DFT results

According to r²SCAN+rVV10, one In atom on free-standing pristine monolayer 1T-SnS2 (remark: this method missed its lab check; a lower state that displaces an atom of the sheet isn't counted) has a ΔE at the most stable site vs. bulk In of 0.37 eV.